Computed values

optPBE-vdW run on Ir₃Y [C2/m, monoclinic], (100) surface, thickness t = 12.9 Å finished: vacuum work function = 4.6 eV
DFT-HSE06 run on Sn₆Co₄Y [I-42m, tetragonal], (001) surface, thickness t = 4.6 Å finished: vacuum work function = 4.6 eV
DFT-HSE06 run on Pd₃NbZr₄ [P4/mmm, tetragonal], (110) surface, thickness t = 9.6 Å finished: vacuum work function = 4.0 eV
DFT-HSE06 run on Ag₅Pd₂La₄ [P2/m, monoclinic], (100) surface, thickness t = 7.4 Å finished: vacuum work function = 3.7 eV
DFT-HSE06 run on Ta3MnRu2 [P4/mmm], (110) surface, 4.3 Å film finished: vacuum work function = 4.6 eV
DFT-r2SCAN run on Sn₃CdTe₄ [P4/mmm, tetragonal], (110) surface, thickness t = 6.2 Å finished: vacuum work function = 4.1 eV
vdW-DF2 run on CoRu₄Mo [P-6m2, hexagonal], (11-20) surface, thickness t = 8.1 Å finished: vacuum work function = 4.3 eV
optB88-vdW run on Bi2Te3-type indium(III) telluride, freestanding sheet, 3-layer-thick film finished: vacuum work function = 5.4 eV